Simulation summary

Calculations on GaAs grown at 800 °C (anion share 0.3) with Cd at a doping level of 10^18.2 cm⁻³ with HSE (33% exact exchange) defect energies in mass action (remark: an upper limit) yield a log10 of the compensating charge per cm³ of 12.
Calculations on germanium grown at 700 °C with gallium and tin doping concentrations of 10^20.05 and 10^20 cm⁻³ with HSE (25% exact exchange in Si, 33% in Ge) defect energies with mass action (remark: an upper limit) yield a log10 of the compensating charge per cm³ of 12.
Calculations on MoS2 grown at 1100 °C (anion share 0.9) with Nb at a doping level of 10^19.4 cm⁻³ with our DFT code (r2SCAN) (remark: an upper limit) yield a log10 of the compensating charge per cm³ of 12.
With HSE06 defect energies in mass-action equilibrium, we obtain for CuGaO2 with 25% CuAlO2, doped with 10^20.46 cm⁻³ Mg, grown at 440 °C with anion share 0.65 and copper share 1 and 10^−2 bar of hydrogen, annealed at 440 °C (remark: hydrogen from H2 or its compound with the anion, whichever gives it the lower chemical potential; an upper limit) a log10 of the compensating charge per cm³ of 12.
With VASP (PBEsol with hybrid band edges), we obtain for SnSe, doped with 10^18.5 cm⁻³ Tl, grown at 250 °C with anion share 1 (remark: an upper limit) a log10 of the compensating charge per cm³ of 12.
Calculations on WSe2 grown at 650 °C (anion share 0.3) with Nb at a doping level of 10^20.7 cm⁻³ with our DFT code (r2SCAN) (remark: an upper limit) yield a log10 of the compensating charge per cm³ of 12.
With VASP (PBEsol with hybrid band edges), we obtain for sodium-doped SnS containing 50 mol% SnSe, with a dopant concentration of 10^18.6 cm⁻³, grown at 300 °C and anion share 1 (remark: an upper limit) a log10 of the compensating charge per cm³ of 12.
With our DFT code (r2SCAN), we obtain for GaP, doped with 10^15.6 cm⁻³ Mg, grown at 1000 °C with anion share 0.5 and 10^−1 bar of hydrogen, annealed at 475 °C (remark: an upper limit) a log10 of the compensating charge per cm³ of 12.
Calculations on germanium–silicon with 10% silicon content, grown at 800 °C and doped with gallium to 10^20 atoms/cm³ with VASP (PBEsol) (remark: an upper limit) yield a log10 of the compensating charge per cm³ of 12.
With VASP (PBEsol), we obtain for zinc-doped GaAs with a dopant concentration of 10^17.44 cm⁻³, annealed at 600 °C after growth at 600 °C, an anion share of 0.4 and a hydrogen partial pressure of 10^−4 bar (remark: an upper limit) a log10 of the compensating charge per cm³ of 12.
Calculations on MoSe2 grown at 1100 °C (anion share 0.7) with Nb at a doping level of 10^20.67 cm⁻³ with our DFT code (r2SCAN) (remark: an upper limit) yield a log10 of the compensating charge per cm³ of 12.
With HSE06 defect energies in mass-action equilibrium, we obtain for Cu2O, doped with 10^18 cm⁻³ Na, grown at 865 °C with anion share 1 a log10 of the compensating charge per cm³ of 13.96.
With HSE (33% exact exchange) defect energies with mass action, we obtain for CuGaSe2, doped with 10^16 cm⁻³ Li and 10^20.7 cm⁻³ Ag, grown at 710 °C with anion share 1 and copper share 0.8 and 10^−2 bar of hydrogen, annealed at 400 °C a log10 of the compensating charge per cm³ of 16.43 and a supersaturation of -0.0860 eV.
Calculations on SnS, doped with 10^19.42 cm⁻³ Na and 10^20.7 cm⁻³ Pb, grown at 200 °C with anion share 1 with VASP (PBEsol) (remark: an upper limit) yield a log10 of the compensating charge per cm³ of 12.
With HSE (25% exact exchange in Si, 33% in Ge) defect energies with mass action, we obtain for Ga-doped Ge with a doping level of 10^20.02 cm⁻³ and a growth temperature of 850 °C (remark: an upper limit) a log10 of the compensating charge per cm³ of 12.
Calculations on SnO grown at 250 °C (anion share 1) with Li at a doping level of 10^19.7 cm⁻³ with VASP (PBEsol with hybrid band edges) (remark: an upper limit) yield a log10 of the compensating charge per cm³ of 12.
With our DFT code (r2SCAN), we obtain for B-doped Si with a doping level of 10^17.9 cm⁻³ and a growth temperature of 750 °C (remark: an upper limit) a log10 of the compensating charge per cm³ of 12.
Calculations on ZnTe grown at 650 °C (anion share 0.93) with Cu at a doping level of 10^16.9 cm⁻³ with HSE (33% exact exchange) defect energies in mass action (remark: an upper limit) yield a log10 of the compensating charge per cm³ of 12.
With our DFT code (r2SCAN), we obtain for GaAs grown at 500 °C (anion share 0.65) with Be at a doping level of 10^17.3 cm⁻³ (remark: an upper limit) a log10 of the compensating charge per cm³ of 12.
Calculations on silicon–germanium with 5% germanium content, grown at 700 °C and doped with gallium to 10^18.5 atoms/cm³ with VASP (PBEsol with hybrid band edges) (remark: an upper limit) yield a log10 of the compensating charge per cm³ of 12.
Calculations on Mg-doped CuGaO2 (10^19.6 cm⁻³) grown at 600 °C with an anion share of 0.6 and a Cu share of 1 with our DFT code (r2SCAN) (remark: an upper limit) yield a log10 of the compensating charge per cm³ of 12.
With VASP (PBEsol), we obtain for MoSe2 grown at 1100 °C (anion share 0.4) with As at a doping level of 10^15.8 cm⁻³ (remark: an upper limit) a log10 of the compensating charge per cm³ of 12.
With our DFT code (r2SCAN), we obtain for GeO2, doped with 10^16.3 cm⁻³ Ga, grown at 1000 °C with anion share 1 (remark: an upper limit) a log10 of the compensating charge per cm³ of 12.
Calculations on WS2 grown at 1100 °C (anion share 0.92) with Nb at a doping level of 10^20.46 cm⁻³ with VASP (PBEsol) (remark: an upper limit) yield a log10 of the compensating charge per cm³ of 12.
Calculations on arsenic-doped ZnSe containing 50 mol% ZnTe, with a dopant concentration of 10^16.15 cm⁻³, grown at 550 °C and anion share 0.5 with our DFT code (r2SCAN) (remark: an upper limit) yield a log10 of the compensating charge per cm³ of 12.
With HSE (33% exact exchange) defect energies in mass action, we obtain for zinc-doped GaAs containing 50 mol% GaP, with a dopant concentration of 10^17.45 cm⁻³, after growth in 10^−1 bar of hydrogen at 550 °C and anion share 0.45 followed by annealing at 550 °C (remark: an upper limit) a log10 of the compensating charge per cm³ of 12.
Calculations on WS2 with 50% WSe2, doped with 10^20.66 cm⁻³ Nb, grown at 1000 °C with anion share 0.7 with HSE06 defect energies with mass action (remark: an upper limit) yield a log10 of the compensating charge per cm³ of 12.
Calculations on the 4H polytype of SiC containing 10^17.8 Al dopant atoms/cm³ after 1500 °C growth in a 10^−1 bar hydrogen ambient with anion share 1 followed by annealing at 1200 °C with HSE06 defect energies in mass action (remark: hydrogen from H2 or its compound with the anion, whichever gives it the lower chemical potential; an upper limit) yield a log10 of the compensating charge per cm³ of 12.
Calculations on GaSb, doped with 10^19 cm⁻³ Zn, grown at 450 °C with anion share 1 with VASP (PBEsol) (remark: an upper limit) yield a log10 of the compensating charge per cm³ of 12.
With VASP (PBEsol with hybrid band edges), we obtain for SnS grown at 300 °C (anion share 1) with Tl at a doping level of 10^18.8 cm⁻³ (remark: an upper limit) a log10 of the compensating charge per cm³ of 12.
Calculations on CuI grown at 250 °C (anion share 0.9) with Na at a doping level of 10^18 cm⁻³ with HSE (33% exact exchange) defect energies in mass action (remark: an upper limit) yield a log10 of the compensating charge per cm³ of 12.
Calculations on Ge with 50% Si, doped with 10^19.8 cm⁻³ Ga, grown at 600 °C with our DFT code (r2SCAN) (remark: an upper limit) yield a log10 of the compensating charge per cm³ of 12.